{"compound": "CaCuTiO4", "space_group": "I4mm", "method": "PBE+U", "remark": "doubtful", "near-Fermi-level density of states (DOS, window half-width ≈ 0.2 eV) [states/eV per atom]": 0.091}